Simulation summary

Q: What does LAK with a full core hole on r2SCAN geometries give for an O atom (neighbours Ga at 1.86 Å (which has 4 O), Zn at 2.00 Å (4 O), Zn at 2.04 Å (5 O), Zn at 2.09 Å (5 O)) in amorphous oxide with a metal composition of In:Ga:Zn = 1:1:2 (defect-free, melt-quenched sample 6, broadened by 1 eV, energy scale aligned to the experimental peak of ZnO) (remark: not checked against measurements; a learned potential made the glass)?
A: The oxygen K-edge photoabsorption cross section at peak 1 of 2 is 1.05 Mb and the maximum cross-section σ_max of O K-edge absorption peak 2 of 2 is 0.98 Mb.

Q: What does r2SCAN with a full core hole give for the mean spectrum of 8 random O atoms in amorphous oxide with a metal composition of In:Ga:Zn = 2:3:1 (defect-free, melt-quenched sample 3, broadened by 1 eV, energy scale aligned to the experimental peak of ZnO) (remark: not checked against measurements; a learned potential made the glass)?
A: The oxygen K-edge photoabsorption cross section at peak 1 of 2 is 0.84 Mb and the maximum cross-section σ_max of O K-edge absorption peak 2 of 2 is 0.86 Mb.

Task: estimate the LAK with a full core hole on r2SCAN geometries result for an O atom (neighbours Zn at 1.87 Å (which has 4 O), Zn at 1.89 Å (4 O), Zn at 1.90 Å (4 O)) in amorphous Ga-Zn mixed oxide with a molar Ga-to-Zn ratio of 1:5 (defect-free, melt-quenched sample 3, broadened by 1 eV, energy scale aligned to the experimental peak of ZnO) (remark: not checked against measurements; a learned potential made the glass).
Answer: oxygen K-edge photoabsorption cross section at peak 1 of 3 1.00 Mb, maximum cross-section σ_max of O K-edge absorption peak 2 of 3 0.43 Mb and maximum cross-section of the 3rd of 3 peaks in the O K-edge absorption spectrum 0.47 Mb

Q: What does r2SCAN with half a core hole give for the mean spectrum of 8 random O atoms in amorphous In-Zn mixed oxide with a molar In-to-Zn ratio of 1:3 (defect-free, melt-quenched sample 5, broadened by 1 eV, energy scale aligned to the experimental peak of ZnO) (remark: not checked against measurements; a learned potential made the glass)?
A: The O K-edge XAS cross section at the maximum of the sole peak is 1.01 Mb.

Q: What does r2SCAN with a full core hole give for an O atom (neighbours Zn at 1.99 Å (which has 5 O), In at 2.15 Å (6 O), In at 2.18 Å (5 O), Zn at 2.50 Å (5 O)) in amorphous phase of InGaZnO4 (270 K/ps quench) (defect-free, melt-quenched sample 2, broadened by 1 eV, energy scale aligned to the experimental peak of ZnO) (remark: not checked against measurements; a learned potential made the glass)?
A: The oxygen K-edge photoabsorption cross section at peak 1 of 4 is 1.01 Mb, the maximum cross-section σ_max of O K-edge absorption peak 2 of 4 is 0.81 Mb, the maximum cross-section of the 3rd of 4 peaks in the O K-edge absorption spectrum is 0.50 Mb and the oxygen K-edge X-ray absorption cross section at peak 4 of 4 is 0.36 Mb.

Task: estimate the LAK with a full core hole on r2SCAN geometries result for an O atom (neighbours Ga at 1.94 Å (which has 5 O), In at 2.17 Å (6 O), In at 2.26 Å (5 O), In at 2.26 Å (5 O)) in amorphous In-Ga mixed oxide with a molar In-to-Ga ratio of 3:1 (defect-free, melt-quenched sample 8, broadened by 1 eV, energy scale aligned to the experimental peak of ZnO) (remark: not checked against measurements; a learned potential made the glass).
Answer: oxygen K-edge photoabsorption cross section at peak 1 of 4 1.07 Mb, maximum cross-section σ_max of O K-edge absorption peak 2 of 4 0.71 Mb, maximum cross-section of the 3rd of 4 peaks in the O K-edge absorption spectrum 0.69 Mb and oxygen K-edge X-ray absorption cross section at peak 4 of 4 0.43 Mb

Task: estimate the r2SCAN with half a core hole result for an O atom (neighbours In at 2.07 Å (which has 6 O), In at 2.14 Å (5 O), In at 2.23 Å (6 O), In at 2.33 Å (6 O)) in amorphous In-Zn mixed oxide with a molar In-to-Zn ratio of 2:1 (defect-free, melt-quenched sample 6, broadened by 1 eV, energy scale aligned to the experimental peak of ZnO) (remark: not checked against measurements; a learned potential made the glass).
Answer: oxygen K-edge photoabsorption cross section at peak 1 of 2 1.13 Mb and maximum cross-section σ_max of O K-edge absorption peak 2 of 2 1.04 Mb

Task: estimate the LAK with a full core hole on r2SCAN geometries result for an O atom (neighbours Zn at 1.87 Å (which has 4 O), Zn at 1.91 Å (4 O), Zn at 1.92 Å (4 O)) in amorphous In-Ga-Zn oxide (In:Ga:Zn = 1:3:6) (defect-free, quenched sample 7, 1 eV broadening, energy scale calibrated to ZnO's measured peak) (remark: not checked against measurements; a learned potential made the glass).
Answer: oxygen K-edge photoabsorption cross section at peak 1 of 6 0.79 Mb, maximum cross-section σ_max of O K-edge absorption peak 2 of 6 0.82 Mb, maximum cross-section of the 3rd of 6 peaks in the O K-edge absorption spectrum 0.89 Mb, oxygen K-edge X-ray absorption cross section at peak 4 of 6 0.49 Mb, oxygen K-edge X-ray absorption cross section at peak 5 of 6 0.42 Mb and oxygen K-edge X-ray absorption cross section at peak 6 of 6 0.43 Mb

Task: estimate the r2SCAN with half a core hole result for an O atom (neighbours Ga at 1.88 Å (which has 5 O), Ga at 1.88 Å (4 O), Ga at 2.06 Å (5 O)) in amorphous In-Ga mixed oxide with a molar In-to-Ga ratio of 1:5 (defect-free, melt-quenched sample 5, broadened by 1 eV, energy scale aligned to the experimental peak of ZnO) (remark: not checked against measurements; a learned potential made the glass).
Answer: oxygen K-edge photoabsorption cross section at peak 1 of 3 1.28 Mb, maximum cross-section σ_max of O K-edge absorption peak 2 of 3 1.15 Mb and maximum cross-section of the 3rd of 3 peaks in the O K-edge absorption spectrum 0.65 Mb

Q: What does r2SCAN with a full core hole give for an O atom (neighbours In at 2.16 Å (which has 5 O), In at 2.21 Å (6 O), In at 2.22 Å (6 O), In at 2.31 Å (5 O)) in amorphous In-Ga oxide (In:Ga = 2:1) (defect-free, quenched sample 3, 1 eV broadening, energy scale calibrated to ZnO's measured peak) (remark: not checked against measurements; a learned potential made the glass)?
A: The oxygen K-edge photoabsorption cross section at peak 1 of 3 is 1.51 Mb, the maximum cross-section σ_max of O K-edge absorption peak 2 of 3 is 0.72 Mb and the maximum cross-section of the 3rd of 3 peaks in the O K-edge absorption spectrum is 0.34 Mb.

Task: estimate the LAK with a full core hole on r2SCAN geometries result for an O atom (neighbours Ga at 1.89 Å (which has 5 O), In at 2.14 Å (6 O), In at 2.18 Å (6 O), In at 2.48 Å (6 O)) in amorphous In-Ga-Zn oxide (In:Ga:Zn = 2:1:1) (defect-free, quenched sample 8, 1 eV broadening, energy scale calibrated to ZnO's measured peak) (remark: not checked against measurements; a learned potential made the glass).
Answer: oxygen K-edge photoabsorption cross section at peak 1 of 3 1.04 Mb, maximum cross-section σ_max of O K-edge absorption peak 2 of 3 0.76 Mb and maximum cross-section of the 3rd of 3 peaks in the O K-edge absorption spectrum 0.83 Mb

Task: estimate the r2SCAN with a full core hole result for an O atom (neighbours Zn at 1.94 Å (which has 5 O), Zn at 1.98 Å (5 O), Zn at 2.01 Å (4 O), In at 2.26 Å (6 O)) in amorphous In-Zn mixed oxide with a molar In-to-Zn ratio of 1:5 (defect-free, melt-quenched sample 2, broadened by 1 eV, energy scale aligned to the experimental peak of ZnO) (remark: not checked against measurements; a learned potential made the glass).
Answer: oxygen K-edge photoabsorption cross section at peak 1 of 2 0.89 Mb and maximum cross-section σ_max of O K-edge absorption peak 2 of 2 0.93 Mb

Task: estimate the r2SCAN with half a core hole result for an O atom (neighbours Zn at 1.96 Å (which has 4 O), Zn at 1.98 Å (4 O), Zn at 2.03 Å (5 O), In at 2.14 Å (5 O)) in amorphous In-Ga-Zn oxide (In:Ga:Zn = 5:1:6) (defect-free, quenched sample 7, 1 eV broadening, energy scale calibrated to ZnO's measured peak) (remark: not checked against measurements; a learned potential made the glass).
Answer: oxygen K-edge photoabsorption cross section at peak 1 of 2 1.43 Mb and maximum cross-section σ_max of O K-edge absorption peak 2 of 2 0.63 Mb

Q: What does r2SCAN with a full core hole give for an O atom (neighbours Ga at 1.84 Å (which has 4 O), Ga at 1.96 Å (5 O), In at 2.11 Å (5 O)) in amorphous In-Ga-Zn oxide (In:Ga:Zn = 1:4:1) (defect-free, quenched sample 3, 1 eV broadening, energy scale calibrated to ZnO's measured peak) (remark: not checked against measurements; a learned potential made the glass)?
A: The oxygen K-edge photoabsorption cross section at peak 1 of 3 is 0.98 Mb, the maximum cross-section σ_max of O K-edge absorption peak 2 of 3 is 0.72 Mb and the maximum cross-section of the 3rd of 3 peaks in the O K-edge absorption spectrum is 1.06 Mb.

Q: What does LAK with a full core hole on r2SCAN geometries give for an O atom (of a hydroxyl; neighbours Zn at 2.06 Å (which has 4 O), Zn at 2.21 Å (4 O), Zn at 2.30 Å (5 O); H at 0.973 Å; 0.97 Å from the defect) at interstitial H (charge +1; as a hydroxyl; nearest metals Zn at 2.5 Å, Zn at 2.5 Å, Zn at 2.7 Å, Zn at 2.9 Å and Zn at 3.2 Å) in amorphous Ga-Zn mixed oxide with a molar Ga-to-Zn ratio of 1:2 (1 eV broadening, energies calibrated against the measured ZnO peak) (remark: not checked against measurements; a learned potential made the glass; includes a lasting rearrangement of the glass)?
A: The oxygen K-edge photoabsorption cross section at peak 1 of 2 is 1.59 Mb and the maximum cross-section σ_max of O K-edge absorption peak 2 of 2 is 0.97 Mb.

Task: estimate the r2SCAN with half a core hole result for an O atom (neighbours In at 2.09 Å (which has 5 O), In at 2.10 Å (6 O), In at 2.13 Å (5 O)) in amorphous In-Zn mixed oxide with a molar In-to-Zn ratio of 5:1 (defect-free, melt-quenched sample 6, broadened by 1 eV, energy scale aligned to the experimental peak of ZnO) (remark: not checked against measurements; a learned potential made the glass).
Answer: oxygen K-edge photoabsorption cross section at peak 1 of 3 1.03 Mb, maximum cross-section σ_max of O K-edge absorption peak 2 of 3 0.74 Mb and maximum cross-section of the 3rd of 3 peaks in the O K-edge absorption spectrum 0.85 Mb

Task: estimate the r2SCAN with half a core hole result for an O atom (neighbours Ga at 1.80 Å (which has 4 O), Ga at 1.83 Å (5 O), Zn at 2.07 Å (4 O)) in amorphous Ga-Zn oxide (Ga:Zn = 5:1) (defect-free, quenched sample 4, 1 eV broadening, energy scale calibrated to ZnO's measured peak) (remark: not checked against measurements; a learned potential made the glass).
Answer: oxygen K-edge photoabsorption cross section at peak 1 of 5 0.92 Mb, maximum cross-section σ_max of O K-edge absorption peak 2 of 5 0.94 Mb, maximum cross-section of the 3rd of 5 peaks in the O K-edge absorption spectrum 1.01 Mb, oxygen K-edge X-ray absorption cross section at peak 4 of 5 0.97 Mb and oxygen K-edge X-ray absorption cross section at peak 5 of 5 0.51 Mb

Task: estimate the r2SCAN with a full core hole result for an O atom (neighbours Ga at 1.83 Å (which has 5 O), In at 2.07 Å (5 O), In at 2.13 Å (6 O)) in amorphous In-Ga-Zn oxide (In:Ga:Zn = 3:2:1) (defect-free, quenched sample 7, 1 eV broadening, energy scale calibrated to ZnO's measured peak) (remark: not checked against measurements; a learned potential made the glass).
Answer: oxygen K-edge photoabsorption cross section at peak 1 of 3 0.77 Mb, maximum cross-section σ_max of O K-edge absorption peak 2 of 3 0.84 Mb and maximum cross-section of the 3rd of 3 peaks in the O K-edge absorption spectrum 0.45 Mb

Task: estimate the r2SCAN with half a core hole result for an O atom (neighbours Zn at 1.90 Å (which has 5 O), Zn at 1.94 Å (4 O), Zn at 1.95 Å (4 O)) in amorphous Ga-Zn mixed oxide with a molar Ga-to-Zn ratio of 1:1 (defect-free, melt-quenched sample 5, broadened by 1 eV, energy scale aligned to the experimental peak of ZnO) (remark: not checked against measurements; a learned potential made the glass).
Answer: oxygen K-edge photoabsorption cross section at peak 1 of 3 1.28 Mb, maximum cross-section σ_max of O K-edge absorption peak 2 of 3 0.62 Mb and maximum cross-section of the 3rd of 3 peaks in the O K-edge absorption spectrum 0.50 Mb

Q: What does r2SCAN with a full core hole give for an O atom (neighbours Zn at 1.90 Å (which has 4 O), In at 2.08 Å (5 O), In at 2.15 Å (6 O), In at 2.28 Å (6 O)) in amorphous oxide with a metal composition of In:Ga:Zn = 2:1:3 (defect-free, melt-quenched sample 3, broadened by 1 eV, energy scale aligned to the experimental peak of ZnO) (remark: not checked against measurements; a learned potential made the glass)?
A: The oxygen K-edge photoabsorption cross section at peak 1 of 5 is 1.00 Mb, the maximum cross-section σ_max of O K-edge absorption peak 2 of 5 is 0.85 Mb, the maximum cross-section of the 3rd of 5 peaks in the O K-edge absorption spectrum is 0.65 Mb, the oxygen K-edge X-ray absorption cross section at peak 4 of 5 is 0.46 Mb and the oxygen K-edge X-ray absorption cross section at peak 5 of 5 is 0.46 Mb.

Task: estimate the LAK with a full core hole on r2SCAN geometries result for an O atom (neighbours Ga at 1.88 Å (which has 5 O), Zn at 2.07 Å (5 O), In at 2.08 Å (5 O), Zn at 2.27 Å (5 O); 3.16 Å from the defect) at an O vacancy (charge +2; the missing O was bonded to 3 In; nearest metals In at 2.5 Å, In at 2.6 Å, In at 3.0 Å, Zn at 3.2 Å and Zn at 3.4 Å) in amorphous In-Ga-Zn oxide (In:Ga:Zn = 3:1:2) (1 eV broadening, energy scale calibrated to ZnO's measured peak) (remark: not checked against measurements; a learned potential made the glass).
Answer: oxygen K-edge photoabsorption cross section at peak 1 of 3 1.14 Mb, maximum cross-section σ_max of O K-edge absorption peak 2 of 3 0.66 Mb and maximum cross-section of the 3rd of 3 peaks in the O K-edge absorption spectrum 0.49 Mb

Q: What does r2SCAN with a full core hole give for an O atom (neighbours Ga at 1.85 Å (which has 4 O), Ga at 1.89 Å (5 O), Ga at 1.92 Å (5 O)) in a-Ga2O3 (defect-free, melt-quenched sample 6, broadened by 1 eV, energy scale aligned to the experimental peak of ZnO) (remark: not checked against measurements; a learned potential made the glass)?
A: The oxygen K-edge photoabsorption cross section at peak 1 of 4 is 1.02 Mb, the maximum cross-section σ_max of O K-edge absorption peak 2 of 4 is 0.79 Mb, the maximum cross-section of the 3rd of 4 peaks in the O K-edge absorption spectrum is 0.96 Mb and the oxygen K-edge X-ray absorption cross section at peak 4 of 4 is 0.42 Mb.

Task: estimate the r2SCAN with a full core hole result for an O atom (neighbours In at 2.07 Å (which has 5 O), In at 2.10 Å (5 O), In at 2.18 Å (5 O), In at 2.46 Å (6 O)) in amorphous In-Ga-Zn oxide (In:Ga:Zn = 5:1:3) (defect-free, quenched sample 5, 1 eV broadening, energy scale calibrated to ZnO's measured peak) (remark: not checked against measurements; a learned potential made the glass).
Answer: oxygen K-edge photoabsorption cross section at peak 1 of 2 0.97 Mb and maximum cross-section σ_max of O K-edge absorption peak 2 of 2 1.12 Mb

Q: What does LAK with a full core hole on r2SCAN geometries give for an O atom (neighbours In at 2.11 Å (which has 5 O), In at 2.11 Å (5 O), In at 2.12 Å (5 O); 2.59 Å from the defect) at an O vacancy (charge +2; the missing O was bonded to 4 In; nearest metals In at 2.3 Å, In at 2.5 Å, In at 2.6 Å, Zn at 3.2 Å and In at 3.4 Å) in amorphous oxide with a metal composition of In:Ga:Zn = 4:2:3 (1 eV broadening, energies calibrated against the measured ZnO peak) (remark: not checked against measurements; a learned potential made the glass)?
A: The oxygen K-edge photoabsorption cross section at peak 1 of 3 is 1.10 Mb, the maximum cross-section σ_max of O K-edge absorption peak 2 of 3 is 0.79 Mb and the maximum cross-section of the 3rd of 3 peaks in the O K-edge absorption spectrum is 0.66 Mb.